A neutral Cr vacancy in HfCrAl4 [Pmma] (24-atom cell) was studied in r2SCAN meta-GGA, where its mean outward shift of the defect site's first shell of neighbours equals -0.059 Å and its largest shift of a host atom equals 0.272 Å. Fe_Co in ZrNbCoSi2 (zirconium niobium cobalt silicide) [I-4m2] (1 in 5) was studied in PBEsol+DMFT, where its largest lasting moment of a d shell in the paramagnet equals 1.688 μB and its largest instantaneous moment of a d shell equals 2.275 μB.